Calculated properties

## diamond cubic Si, Tl_Si defect, charge 0, spin 1/2, about C3v symmetry, nucleus: Tl with 4 Si at 2.52 to 2.64 Å, part of the defect, 2.64 Å from the atom with the most spin
PBEsol on HSE06 geometries results
remark: probably depends on the cell's size; the isotropic part lacks core polarization
isotropic ²⁰⁵Tl hyperfine coupling a: -343 MHz
axial ²⁰⁵Tl hyperfine coupling b (A∥ = a + 2b): 238 MHz